{"compound": "intermetallic EuAg4Ga", "space_group": "Cmmm", "system": "ion: Ag, by: vacancy, directions: 1", "method": "r2SCAN (on a learned potential's structures, which DFT didn't relax again where its forces were small, with any size correction from that potential's own relaxations)", "migration barrier for Ag by vacancies along the easiest path [eV]": 0.65}